{"compound": "amorphous InGaZnO4 generated with a cooling rate of 3 K/ps", "system": "Ga atom (bonded to 5 O; 1.60 Å from the defect) at an O vacancy holding one H (charge +1; as H on metal; the missing O was bonded to 3 Ga; nearest metals Ga at 1.6 Å, Ga at 2.1 Å, Ga at 2.7 Å, Ga at 2.8 Å and In at 3.3 Å)", "method": "DFT-r2SCAN", "remark": "not checked against measurements; a learned potential made the glass; includes a lasting rearrangement of the glass; without the cell's charged background, about 0.2 eV higher per unit of positive charge; with the core hole its sign may differ", "initial-state Ga 1s core-level shift (CLS) from the mean Ga binding energy in the defect-free film [eV]": 0.38, "Ga 1s binding energy shift in the initial-state approximation, relative to the same atom without the defect [eV]": 0.06}